Calculations on trigonal In2GaAs2Sb (No. 164) with hybrid DFT (HSE06) yield a computed Eg of 0.0 eV.
Calculations on trigonal Sb4Se4BrCl3 (No. 156) (uniaxially strained by -2.4% along [1-100]) with GW (G0W0 from r²SCAN) yield a computed Eg of 1.6 eV.